DFT results

[LDA] Ge3N8Si2Sn [Pm], point defect V_N^0 (site 5 of 8), 28-atom host supercell, chemical potentials taken from the elemental phases: defect formation energy = 5.57 eV